DFT results

Cd4MgS3Te2 [R3m] | SevenNet-0+D3(BJ) (machine-learned potential) | heat of formation: -0.67 eV atom⁻¹
titanium molybdenum zirconium nitride TiMo2Zr6N3 [C2/m] | DFT (PBEsol) | heat of formation: -0.86 eV atom⁻¹